DFT results

BaAu₃Ge in C2/m / DFT (PBEsol) / unit cell dimension a 9.098 Å / lattice constant b 9.126 Å / lattice constant c 5.462 Å
SrAg₂Te₂(100) surface in I4/mmm, 4.2 Å thick film / HSE06 hybrid DFT (remark: doubtful: it includes the strain energy of another functional's geometry) / surface energy γ 0.34 J/m^2
In₇P₂As₄Sb in P1, neutral arsenic antisite on the phosphorus site (site 2 of 2), 42 atoms per supercell / r2SCAN meta-GGA / average outward breathing displacement of the defect's nearest neighbours 0.061 Å / maximum displacement of a host atom from its unrelaxed position 0.062 Å
GeO, aluminum at the germanium position in a sheet, 25% Al substitution / HSE06 hybrid DFT / calculated widest band gap in the vicinity of the Fermi level 1.537 eV / calculated energy gap between occupied and unoccupied states 1.408 eV / M_tot per cell 1 Bohr magnetons / largest local magnetic moment (spin contribution) 0.098 Bohr magnetons
Nb₆VPt in I4/mmm, neutral niobium antisite on the platinum site, 32 atoms per supercell / r2SCAN meta-GGA / average outward breathing displacement of the defect's nearest neighbours -0.005 Å / maximum displacement of a host atom from its unrelaxed position 0.027 Å
LaPdMnGe2 in I-4m2, (100) surface, 4.2 Å film / HISS / calculated band gap 0.00 eV
Ra₂CaWO₆(110) surface in Fm3̄m, 6.0 Å thick film / HSE06 hybrid DFT / calculated band gap 3.62 eV
BaCu₄O₄ in P4/nbm, strontium at the barium position, 1 in every 4 substituted / HSE06 hybrid DFT / M_tot per cell 8 Bohr magnetons / largest local magnetic moment (spin contribution) 0.464 Bohr magnetons
ε-TaN in P6̄2m / HSE06 hybrid DFT / calculated band gap 0.00 eV; vs experimental value: band gap = 0 eV (ε, hexagonal, a metal, no gap)
SrSb₂Se₄ in Fdd2, neutral strontium vacancy, 28 atoms per supercell / r2SCAN meta-GGA / calculated widest band gap in the vicinity of the Fermi level 1.349 eV / calculated energy gap between occupied and unoccupied states 0.000 eV
ScPt₂In(110) surface in P4/mmm, 12.1 Å thick film / r2SCAN meta-GGA / vacuum work function 4.27 eV
BaPdInSn₂(100) surface in I4mm, 7.3 Å thick film / MACE-MPA-0 (machine-learned potential) / surface energy γ 0.53 J/m^2
Pt₃S₄Te₂ in C2/m / DFT (PBEsol) / Debye temperature from elastic constants 229.2 K
InGa₃AlSb₅ in Cm / DFT (PBEsol) / calculated energy gap between occupied and unoccupied states 0.000 eV
Ni2In5Au3Ag2 in Imm2 / PET-OMat-S (machine-learned potential) / cell volume per atom 18.9 Å^3/atom
MoW₂FeS₄ in P1̄ / r2SCAN meta-GGA / largest local magnetic moment (spin contribution) 3.343 Bohr magnetons / formation energy referenced to the P1̄ phases of Mo₃FeS₄ and W₃FeS₄ -7.417 meV/atom / density of states within about 0.4 eV of the Fermi energy 0.288 states/eV per atom / spin polarization near the Fermi level -57.65 %